Simulation summary

r2SCAN gives an O atom (bonded to 4 In; 2.98 Å from the defect) at interstitial H (charge -1; as a hydroxyl; nearest metals In at 2.6 Å, In at 2.6 Å, In at 2.7 Å, Zn at 2.9 Å and In at 2.9 Å) in amorphous In-Zn oxide (In:Zn = 5:1) (remark: such values missed their lab check; a learned potential made the glass; it may ionize in a larger cell; metals trap two of the electrons, and in HSE06 such forms are almost never as stable as charge +1; includes a lasting rearrangement of the glass) a C_Q(¹⁷O) of -1.88 MHz and an electric-field-gradient (EFG) asymmetry η of 0.77. r2SCAN+rVV10 gives a cluster of 2 tin atoms on an octahedrally coordinated (1T) SnS2 monolayer (energetically best mounded or standing shape) a r_min(Sn-Sn) within the cluster of 2.79 angstrom, a nearest-neighbour distance to surface S of 2.66 angstrom, a Bader charge transfer from the cluster to the support (positive when the cluster loses electrons) of 0.82 e, a Hirshfeld net spin population N↑ − N↓ of the cluster of 1.8 Bohr magnetons and a cluster–support adhesion energy, E_adh (gas-phase cluster fixed in the adsorbed geometry as reference, positive for binding) of 1.10 eV. rev-vdW-DF2 predicts that the reaction TiCpNCl3* → TiCpCl3* + N* on N/Ti-terminated TiN(100) (remark: this method puts whole depositions too far uphill; an adsorbed state has a lower form, perhaps behind a barrier) has a reaction energy E_rxn, non-interacting separate adsorbates of 2.40 eV. harmonic transition-state theory on RPBE//rev-vdW-DF2 gives the reaction SiH2I2* → SiHI2* + H* on Ni-terminated δ-Ni2Si(100) (axes b < a < c) precovered with 5.7 Cl per nm² (1.05 nm² cell) a log10 of the reverse rate coefficient in s⁻¹ per surface site at 300 °C, for unit coverages of the reacting species of 5.9 and a log10 of the probability of reaction per impinging gas molecule at 300 °C, provided the layer does not block it of -6.7.